Within PBEsol, S on the C site (S_{C}) in alpha-Ti3C2Si (site fraction 1/16) is found to have a density of states within about 0.4 eV of the Fermi energy of 0.330 states/eV per atom.
A (101)-oriented film of ordered Ta2Ge0.5Si0.5 (ca. 8 Å thick, outermost germanium exchanged for palladium) was studied in r²SCAN, where its work function equals 4.3 eV.
The (100) surface of K2HOBr (space group P21/m) (6.3 Å film) was studied in r²SCAN, where its specific surface energy equals 0.2 J/m^2.
A sheet of LuOBr (space group R-3m) (2 layers) was studied in r2SCAN+D4, where its energy of cleavage equals 0.2 J/m^2.